First-principles data

Q: What does SevenNet-l3i5 (machine-learned potential) give for NPPbZn in P3m1?
A: The mean atomic volume is 19.5 Å^3/atom.

Q: What does PBE0 give for Va_S^{0} in NbS2Se2Tl3 in Fmm2 (32 atoms/cell) (remark: doubtful)?
A: The calculated largest E_g near the Fermi energy is 1.837 eV.

Task: estimate the PBE+D3 result for the CdSeTeZn(11-20) surface in R3m (slab thickness = 8.6 Å).
Answer: IP 5.54 eV

Task: estimate the DFT-PBEsol result for STeZn2 in P-4m2.
Answer: calculated energy gap 0.89 eV
Experiment gives ZnS0.5Te0.5 (alloy) a band gap of 2.36 eV.

Q: What does DFT (LDA) give for As_S in MgSSnTe in R3m (sublattice concentration 1/13)?
A: The energy of substitution is 1.36 eV.

Q: What does DFT-HSE06 give for the (110) surface of KNaH2 in P4/mmm (10.3 Å film)?
A: The electron affinity is 0.64 eV.

Task: estimate the PET-MAD-S 1.6 (machine-learned potential) result for Ge4SSnTe4 in R3m (remark: without LO-TO splitting).
Answer: highest-frequency Γ mode without LO–TO splitting 234 cm⁻¹

Q: What does DFT-r2SCAN give for the AuPt(11-20) surface in P-6m2 (slab thickness = 12.5 Å)?
A: The work function φ is 5.17 eV.

Q: What does DFT-HSE06 give for the Al2BaTe4(100) surface in I422 (slab thickness = 4.2 Å)?
A: The calculated energy gap is 2.92 eV.

Q: What does HSE06@PBE give for the (10-10) surface of cinnabar-type HgSe in P3121 (6.2 Å film)?
A: The IP is 6.01 eV.
Experiment gives HgSe (F-43m) an ionisation energy of 5.8 eV (photoelectric threshold).

Q: What does vdW-DF-C09 give for a 2D form of AsAuBiCl in R3m (4 monolayers)?
A: The electronic density of states near the Fermi level (within about 0.2 eV) is 0.647 states/eV per atom.

Task: estimate the DFT-r2SCAN result for Va_Mg^{0} (10-fold site) in Mg3N4Sr3 in P2/m (30-atom host supercell, chemical potentials taken from the elemental phases) (remark: doubtful: it includes the strain energy of another functional's geometry).
Answer: E_form 3.92 eV